At the PBE0-D3(BJ)//ωB97X-D3(BJ) level, the gas-phase dissociative electron attachment e⁻ + IrCp(CO)(NCMe) → IrCp(CO)⁻ + MeCN (NCMe: acetonitrile) (remark: not checked against measurements) shows a thermochemical threshold Eth(0 K) of 0.32 eV.